Simulation summary

polar orthorhombic HfO2 [Pca21, No. 29], Y_Hf–Ta_Hf complex, charge -1, spin 1/2, about C1 symmetry, nucleus: Hf with 7 O at 2.04 to 2.24 Å, 3.47 Å from the atom with the most spin; HSE06 (remark: hardly checked against measurements for such a metal; the electron may be partly the host's own; the isotropic part lacks core polarization); isotropic hyperfine coupling constant of ¹⁷⁷Hf 10.5 MHz; axial part (A∥ − A_iso)/2 of the ¹⁷⁷Hf hyperfine tensor -0.32 MHz
a-SiO2 terminated by OH at an areal density of 4.1 nm⁻², band of the antisymmetric deformation of CH3 bonded to N (mixed with the antisymmetric deformation of CH3 bonded to C; scissor of CH2 bonded to C and N; 5 modes per cell) at the reacting site before the step O-H* + (O)2Hf(NEtMe)2* → (O)3Hf(NEtMe)* + HNEtMe (earlier: Hf(NEtMe)4 binds at O-H and loses NEtMe as HNEtMe, then the grafted group loses NEtMe as HNEtMe to another O-H), in-plane cell area of 1.5 nm²; r2SCAN+rVV10 (remark: not checked against measurements; one small patch, and a learned potential made the glass); infrared intensity per cell for polarization perpendicular to the surface 10 km/mol